Al vacancy on Al-terminated L10 TiAl(111), unreconstructed, termination with the lowest surface energy; DFT (PBEsol) (remark: the same calculation in r2SCAN missed its lab check on pure metals' adatoms; a lower form of the defect may exist; this ideal face wouldn't be stable in equilibrium); Em (∥ [11̄0]): 0.81 eV; diffusion barrier Em perpendicular to [11̄0]: 0.81 eV
InGaZnO₄ (amorphous, clean surface), etch step CF3I(g) → CF3 (on 1 O) + I (on 2 Zn) (CF3I breaking its C-I bond), periodic slab with a lateral area of 1.16 nm²; r²SCAN+rVV10 (remark: one patch of a glass that a learned potential made); theoretical E_gap (thin slab, incl. surface states, before reaction): 1.92 eV; theoretical thin-slab bandgap (transition state, surface states included): 1.24 eV; theoretical thin-slab energy gap with the products still on the surface, taking surface states into account: 1.81 eV
aluminum (Al) (Fm3̄m, No. 225), hop of a single Fe impurity into an adjacent Al vacancy, migration path of 2.83 Å, initial-to-final site vector (0, 0.5, 0.5) in crystal coordinates; RPBE (remark: not checked against measurements); activation barrier for the jump: 1.11 eV
monoclinic hafnium oxide, O-site vacancy (V_O), O site with Hf coordination number 3 and average bond distance 2.08 Å, supercell moment 0 μB for charge +2, 1 μB for charge +1; HSE06 hybrid DFT (remark: such barriers missed their lab check, and real ones can be far lower); classical activation energy for electron capture at charge +2, from the CC diagram: 0.16 eV; nonradiative electron capture barrier in the Marcus approximation, charge state +2 before capture: 0.13 eV
copper disulfide (CuS₂) (Pnnm, No. 58), monocrystalline with (100) top facet, current flow in the plane of that facet and normal to [001], zero surface specularity; r²SCAN + a Boltzmann size-effect model (remark: not checked against measurements; its bulk resistivity comes from a calculation that missed its lab check); 295 K resistivity of a 5 nm-thick film: 39.2 μΩ-cm; 295 K resistivity of a 10 nm-thick film: 32.8 μΩ-cm; 295 K resistivity of a 20 nm-thick film: 29.3 μΩ-cm
gaseous [Ag(OEt)]2; PBE0-D3(BJ); dipole moment μ: 0.00 D; HOMO level: -6.14 eV; theoretical frontier orbital energy gap: 4.02 eV; vibrational zero-point energy: 363.2 kJ/mol; molar entropy under standard conditions of pressure, 298 K: 469 J/(mol K); calculated harmonic wavenumber of the strongest IR absorption band: 1142 1/cm
freestanding (101)-oriented tetragonal Hf₀.₅Zr₀.₅O₂ (P42/nmc) thin film with a thickness of 5 cation layers, Miller indices referred to a 3.6 × 3.6 × 5.2 Å cell, alternating Hf and Zr planes, 2 H₂O adsorbed per 45 Å² cell on each surface; r²SCAN+rVV10 (remark: not checked against measurements; it may have no barrier to the lower form; sensitive to the arrangement of H; only metastable); bulk-referenced out-of-plane strain between cation planes 1 and 2 (labeled from the higher-vacuum-level side): 0.2 %; bulk-referenced out-of-plane strain between cation planes 2 and 3 (labeled from the higher-vacuum-level side): 0.4 %; bulk-referenced out-of-plane strain between cation planes 3 and 4 (labeled from the higher-vacuum-level side): 0.8 %; bulk-referenced out-of-plane strain between cation planes 4 and 5 (labeled from the higher-vacuum-level side): 2.8 %
gas-phase dissociation GaH2(NMe3) → GaH(NMe3) + H; B2GP-PLYP-D3(BJ)//ωB97X-D3(BJ) (remark: not checked against measurements); dissociation energy at 0 K: 1.96 eV